DFT results

With DFT-LDA, we obtain for a two-dimensional crystal of MoSSe (two layers, turned 180°, S over Mo) an interlayer binding energy of the bilayer of 0.327 J/m2. With MACE-MPA-0 (machine-learned potential), we obtain for AlScCu2O4 (P-3m1) (1 + 1 superlattice) a Debye temperature (elastic) of 479.6 K. Calculations on a sheet of InGaS2 (two layers, parallel, S over Ga) with PBE+D3(BJ) yield a unit-cell edge length a of 3.727 Å, an average nearest-neighbor distance of 2.447 Å, a thickness between the outermost atoms of 12.87 Å and a distance between the centres of the two layers of 7.921 Å. With DFT (PBE), we obtain for SnTiSr2O6 (Fm-3m) (1 + 1 superlattice) a volume per atom of 13.0 Å³/atom.